Calculated properties

| formula | symmetry | system | theory | remark | result | measured |
|---|---|---|---|---|---|---|
| monoclinic ordered Cu2Zn0.5Cd0.5SnS4 | C2, monoclinic | under biaxial strain of -1% in the (001) plane | HSEsol | - | computed band-gap energy 1.30 eV | - |
| cubic MoMnCoZn | F-43m, cubic | - | DFT-PBEsol | - | density 9.431 g cm⁻³; mean nearest-neighbour distance 2.506 angstrom; unit-cell parameter a 5.787 angstrom; average distance from the Co site to its 8 nearest neighbors 2.506 angstrom | - |
| Hf3FeRh2 | P4/mmm | +1.2% biaxial strain in the (001) plane | DFT-PBEsol | doubtful | magnetization M 0.11 μB/atom | - |
| orthorhombic Hf2Zr2CrN5 | Immm, orthorhombic | (001)-layered antiferromagnetic order | DFT-r2SCAN | - | average volume per atom 11.4 Å³/atom | - |
| orthorhombic Y2NiPdSn | Imm2, orthorhombic | - | LDA (VWN) | - | density of states N(E) averaged over approximately E_F ± 0.2 eV 0.637 states/eV per atom | - |
| trigonal AlSiO3 | P-31m, trigonal | under biaxial strain of +1% in the (0001) plane | r²SCAN-L | - | average volume per atom 10.9 Å³/atom | - |
| monoclinic ordered In0.5Ga0.5P0.5As0.5 | Cm, monoclinic | uniaxial [001] strain of +1% | DFT (LDA) | doubtful: the gap is so narrow that the bands may be crossed or inverted | computed smallest direct gap 0.060 eV | - |
| CaZnGe | P63/mmc | - | BEEF-vdW | - | average volume per atom 22.6 Å³/atom | - |
| LiNbO3-type ZnSnO3 | R3c, rhombohedral | uniaxial [1-100] strain of +2.4% | DFT-HSE06 | - | ⟨ε_⊥⟩ -0.768 % | - |
| tetragonal SrCu2O4 | I41/a, tetragonal | shear strain of +1.2% between the [110] and [001] directions | DFT-r2SCAN | - | E(ε) − E(0) 0.253 meV per atom; shear stress τ 0.577 GPa | - |
| Au3Ag | Pmm2 | - | DFT-PBEsol | - | formation energy from the elements -0.03 eV atom⁻¹ | - |
| Ni5Au2Sn | I4/mmm | - | SevenNet-0 (machine-learned potential) | - | arithmetic mean of the Voigt and Reuss shear moduli 34.46 GPa; modulus of elasticity (Hill average) 95.90 GPa; elastic constant C11 191.8 GPa; elastic constant C12 121.9 GPa; elastic constant C13 136.7 GPa; elastic constant C33 156.0 GPa | - |
| ScCu2Co | P4/mmm | - | SevenNet-l3i5 (machine-learned potential) | - | arithmetic mean of the Voigt and Reuss shear moduli 36.90 GPa; modulus of elasticity (Hill average) 101.0 GPa; elastic constant C11 155.3 GPa; elastic constant C12 129.1 GPa; elastic constant C13 105.4 GPa; elastic constant C33 163.4 GPa | - |
| tetragonal Co3Ni4 | I4/mmm, tetragonal | P = 2 GPa | DFT-PBEsol | - | density of states N(E) averaged over approximately E_F ± 0.2 eV 1.077 states/eV per atom; degree of spin polarisation around E_F -71.58 %; largest atomic spin magnetic moment 1.648 Bohr magnetons | - |
| hexagonal MnSiN2 | P63/mmc, hexagonal | - | DFT-PBEsol | not the ground state; without LO-TO splitting | highest-frequency Γ mode without LO–TO splitting 876 1/cm | - |
| monoclinic GaAl6NAs6 | Cm, monoclinic | uniaxial [100] strain of -2.4% | DFT-r2SCAN | - | average volume per atom 20.4 Å³/atom | - |
| monoclinic C16H28AgN2O2 | C2/c, monoclinic | - | rVV10 | - | average volume per atom 8.7 Å³/atom | - |
| ramsdellite TiO2 | - | uniaxial [001] strain of -1.2% | DFT (LDA) | - | computed band-gap energy 2.45 eV | unstrained TiO2 (anatase, I41/amd): band gap = 3.18 eV |
| orthorhombic Tl2AgSb | Amm2, orthorhombic | - | PET-MAD-S 1.6 (machine-learned potential) | - | average volume per atom 29.3 Å³/atom | - |
| MgY2S3 | P-3m1 | - | DFT-PBEsol | - | density of states N(E) averaged over approximately E_F ± 0.2 eV 0.273 states/eV per atom; arithmetic mean of the Voigt and Reuss shear moduli 48.46 GPa; modulus of elasticity (Hill average) 123.2 GPa; elastic constant C11 147.2 GPa; elastic constant C12 50.86 GPa; elastic constant C13 68.67 GPa | - |
| CsAgS3 | C2/c | - | DFT-PBEsol | - | formation energy from the elements -0.47 eV atom⁻¹ | - |
| tetragonal MgTaNi2 | P4/mmm, tetragonal | - | DFT-r2SCAN | - | density of states N(E) averaged over approximately E_F ± 0.2 eV 0.500 states/eV per atom; average v_F 4.310 10⁵ m/s | - |
| orthorhombic ordered In0.5Al0.5P0.5Sb0.5 | Pmc21, orthorhombic | - | DFT-r2SCAN | - | bulk modulus B_0 62 GPa | - |
| trigonal InGaNSb | P3m1, trigonal | - | DFT-r2SCAN | doubtful: the k-mesh, or the interpolation on it, may be too coarse | density of states N(E) averaged over approximately E_F ± 0.2 eV 0.275 states/eV per atom | - |